Within r²SCAN+rVV10, a vacuum-separated ZrO2 (010) slab containing 6 cation planes and constructed from the non-centrosymmetric orthorhombic structure (space group Pca2_1) (bulk P along [001], NH-substituted surfaces (1 O replaced per 27 Å² on each)) (remark: not checked against measurements; the bare film is only metastable) is found to have a total-energy change per substitution of NH for O on the bare film, with uptake of NH3 and release of H2O (negative when energetically favoured) of 1.240 eV.